First-principles data

Zn solute atom at the [001] symmetric tilt Σ5 (310) grain boundary in face-centred cubic Rh, on a Rh site at a distance of 2.9 Å from the grain boundary plane, 1 solute atom per 0.91 nm² of boundary by r2SCAN meta-GGA (remark: this method missed its lab check) -> solute binding energy relative to a substitutional site in bulk Rh, negative if bound -0.05 eV
Cu segregant at the coincidence interface between Rh(111) and β-Si₃N₄(0001), solute on an Rh site, 1.1 Å from the interface, 1.56 nm²/solute, 25:3 matched surface cells, rotated 30°, Si₃N₄ strained by 2%/2% by r2SCAN meta-GGA (remark: not checked against measurements; an idealized interface, with no sites tried inside the Si3N4) -> solute binding energy relative to a substitutional site in bulk Rh, negative if bound -0.48 eV
Si at the coincidence interface of Rh(111) with Si-terminated 3C-SiC(111), one solute atom per 0.75 nm², matched at 4:3 surface cells, rotated by 30°, SiC strained by 0.7% and 0.7% by DFT (PBEsol) (remark: not checked against measurements; an idealized interface, with no sites tried inside the SiC) -> E_seg,min (from a bulk Rh substitutional site, negative if bound) 0.03 eV